{"compound": "orthorhombic Sr₂CaIr(010) slab", "space_group": "Pnma, no. 62", "system": "thickness t = 4.8 Å", "method": "HSE06", "E_vac − EF [eV]": 2.59}
{"compound": "Au2Ag", "space_group": "Cmcm", "system": "(100) surface, 6.1 Å film", "method": "HSE06", "E_vac − EF [eV]": 4.63}
{"compound": "monoclinic HfMoSn₂Se₈", "space_group": "C2/m, no. 12", "system": "two-dimensional (2D) nanosheet, 2 ML", "method": "HSE06", "remark": "not the ground state", "E_vac − EF [eV]": 6.15}
{"compound": "orthorhombic In₃Se₂(100) slab", "space_group": "Fdd2, no. 43", "system": "thickness t = 6.1 Å", "method": "PBEsol", "E_vac − EF [eV]": 4.67}
{"compound": "tetragonal ZrTi₂C₃(110) slab", "space_group": "I4/mmm, no. 139", "system": "thickness t = 4.4 Å", "method": "BEEF-vdW", "E_vac − EF [eV]": 3.59}
{"compound": "SrRu2Ge2", "space_group": "Fddd", "system": "(001) surface, 9.7 Å film", "method": "rMS-RPBEl", "E_vac − EF [eV]": 3.09}
{"compound": "monoclinic FePt₃Ga(010) slab", "space_group": "C2/c, no. 15", "system": "thickness t = 7.2 Å", "method": "HSE06", "E_vac − EF [eV]": 4.98}
{"compound": "orthorhombic Zr₂Zn₃(100) slab", "space_group": "Fdd2, no. 43", "system": "thickness t = 9.3 Å", "method": "HSE06", "E_vac − EF [eV]": 3.70}
{"compound": "tetragonal WPd₄(001) slab", "space_group": "I4/m, no. 87", "system": "thickness t = 7.6 Å", "method": "PBEsol", "E_vac − EF [eV]": 5.00}
{"compound": "MoPt2Si2Ge", "system": "(010) film, about 9 Å thick (on the ordered crystal's own axes), with V for the outermost Si", "method": "r²SCAN", "E_vac − EF [eV]": 3.72}
{"compound": "Cu₇Zn₂", "system": "(10-10) slab, ca. 12 Å thick, outermost copper exchanged for gold", "method": "HISS", "remark": "doubtful", "E_vac − EF [eV]": 4.80}
{"compound": "tetragonal La₄RhPd(101) slab", "space_group": "P4/mcc, no. 124", "system": "thickness t = 9.5 Å", "method": "HSEsol", "E_vac − EF [eV]": 2.77}